DFT results

ZrZnNi<sub>4</sub> (space group F-43m), at 2.5 GPa / PET-OMat-S (machine-learned potential) / minimum optical phonon frequency ω<sub>min</sub> at the Γ point (imaginary modes negative) 93.34 1/cm
ZrMoN (space group P4/nmm) / TM / average DOS within approximately ±0.2 eV of the Fermi level 0.426 states/eV per atom
Ba5In (space group P4/mmm), +2.4% biaxial strain in the (100) plane, other dimensions held / HSE / minimum optical phonon frequency ω<sub>min</sub> at the Γ point (imaginary modes negative) 19.81 1/cm
ordered Cd<sub>0.5</sub>Mg<sub>0.5</sub>Se<sub>0.25</sub>Te<sub>0.75</sub> (space group P3m1) / PET-OMat-S (machine-learned potential) / bulk modulus 36 GPa
CaIn2O4 (space group Cmcm), +1.5% biaxial strain in the (100) plane / HSE / volume per atom 12.9 Å^3/atom
LaNiRuSn2 (space group I-4m2) / GGA-PBEsol / C33 147.0 GPa / C44 44.21 GPa / polarization-averaged intraband plasma energy 3.547 eV / ab-plane unscreened plasma frequency 2.971 eV / c-axis Drude plasma frequency 4.484 eV / direction-averaged resistivity scaling figure of merit (ρ<sub>0λ</sub>) 16.61 10⁻¹⁶ Ω m²
ZrVRu<sub>2</sub> (space group P4/mmm) / HSE / average DOS within approximately ±0.2 eV of the Fermi level 0.462 states/eV per atom / spin polarisation near the Fermi level 65.78 % / maximum site-projected spin moment 1.759 Bohr magnetons
Sr<sub>2</sub>CaPbTe<sub>4</sub> (space group P2/m) / BEEF-vdW (remark: doubtful) / effective mass of electrons 0.27 m0